Simulation summary

lithium tantalum oxide (LiTaO3) (Pnma, orthorhombic), (011)-oriented surface, O termination above a half-occupied layer of Li and TaO, from the bulk band edges by HSE06 → electron affinity χ 4.49 eV
InSeF (C2/m, monoclinic), (100)-oriented surface, Se termination above F, from the bulk band edges by r2SCAN+rVV10 → electron affinity χ 4.84 eV
PBr7 (Pnma, orthorhombic), (110)-oriented surface, Br termination above a half-occupied layer of Br, Br, P, a half-occupied layer of Br, 2 Br and Br, from the bulk band edges by r2SCAN+rVV10 → electron affinity χ 4.62 eV
BiNiO(AsO4) (P-1, triclinic), (100)-oriented surface, BiO termination above O, from the bulk band edges by HSE06 → electron affinity χ 2.17 eV
SrCuTeF (P4/nmm, tetragonal), (100)-oriented surface, SrCuTeF termination above SrCuTeF, from the bulk band edges by r²SCAN → electron affinity χ 1.62 eV
Ag2AlBS4 (I-4, tetragonal), (110)-oriented surface, S termination above AgB, from the bulk band edges by r²SCAN → electron affinity χ 3.51 eV
La(H2PO2)3 (P-1, triclinic), (101)-oriented surface, H (out of H2O) termination above PO, H, H, H, HO (out of H2O) and PO, from the bulk band edges by r²SCAN → electron affinity χ 1.11 eV
Ge-fresnoite (Ba2TiGe2O8) (P4bm, tetragonal), (110)-oriented surface, Ba termination above 2 O, from the bulk band edges by HSE06 → electron affinity χ 0.76 eV
SrPO3F (P21/c), (102) surface, ending in F (out of SrPO2F) over SrPO2 (out of SrPO2F) and O, from the bulk band edges by r²SCAN → electron affinity χ 0.94 eV
CaAlF5 (P21/c), (011) surface, ending in half a plane of F over F, from the bulk band edges by r²SCAN → electron affinity χ 1.56 eV
ScIn(AsO4)2 (I-4m2, tetragonal), (110)-oriented surface, 2 O termination above InAs, from the bulk band edges by HSE06 → electron affinity χ 4.49 eV
NiMnO2F2 (P2/c, monoclinic), (010)-oriented surface, 2 F termination above Ni, from the bulk band edges by r2SCAN+U → electron affinity χ 4.57 eV